Computed values

- ordered ScTa0.5Nb0.5N2 (space group P3m1, no. 156): DFT (r2SCAN) computed band gap 0.00 eV
- ScNbIr6B (space group F-43m): MACE-MPA-0 (machine-learned potential) shear modulus (Hill average) 135.5 GPa, Young's modulus (Hill average) 353.2 GPa, elastic constant C11 482.3 GPa, elastic constant C12 207.7 GPa, elastic constant C44 134.3 GPa
- PbBi2ZnO6 (space group R3, no. 146): MACE-MPA-0 (machine-learned potential) (remark: without LO-TO splitting) highest zone-center phonon frequency 542 cm⁻¹
- layered perovskite MoSr2O4, (001) in-plane biaxial strain of +3%, no out-of-plane cell relaxation: DFT-PBEsol mean distance to the nearest neighbour 2.152 Å, shortest distance from Mo to its first shell of neighbours 1.998 Å, longest distance from Mo to its first shell of neighbours 2.086 Å
- ordered Si0.5Ge0.5 (space group Cm, no. 8): Tersoff (force field) bulk modulus 86 GPa
- Al2BN3 (space group P3m1): DFT (r2SCAN) lowest optical phonon at the zone centre (negative if imaginary) 127.9 cm⁻¹, mean electronic relative permittivity 4.483, long-wavelength refractive index (mean over directions) 2.117, birefringence (extraordinary less ordinary index) -0.034
- MoCrPb2O8 (space group I-4m2, no. 119), in the unit cell of Ca2CrMoO8: MS2 (remark: doubtful) computed smallest direct gap 1.040 eV
- YbCa (space group Pmmn, no. 59): DFT-PBEsol (remark: without LO-TO splitting) highest zone-center phonon frequency 172 cm⁻¹
- Ga2B3N3P2 (space group Cm, no. 8), at p = 15 GPa: DFT-PBE longest distance from N to its first shell of neighbours 1.778 Å, change in volume -7.111 %
- ordered In0.5Al0.5P0.5Sb0.5 (space group P3m1, no. 156): MACE-MPA-0 (machine-learned potential) (remark: without LO-TO splitting) highest zone-center phonon frequency 398 cm⁻¹
- Pb2TiSnO6 (space group Amm2): r²SCANh computed smallest direct gap 3.345 eV
- FeSO4F (space group C2/c, no. 15): PBE+U computed gap between filled and empty bands at the mesh's k-points, which can be wider than the band gap (0 if under 0.1 eV) 2.47 eV
- ordered InP0.625As0.375 (space group Pm, no. 6), under uniaxial strain of +1.6% in the [100] direction: GFN1-xTB (tight binding) volume 27.3 Å³ per atom
- CrTiN2 (space group R-3m, no. 166): DFT-PBEsol volume 8.9 Å³ per atom
- Sn2PbBaO6 (space group P4/mmm, no. 123): DFT-PBEsol (remark: doubtful: it includes the strain energy of another functional's geometry) formation energy -1.86 eV per atom
- CdSnO3 (space group R32), +2% biaxial strain in the (11-20) plane: DFT-PBE strain normal to the (11-20) plane -2.000 %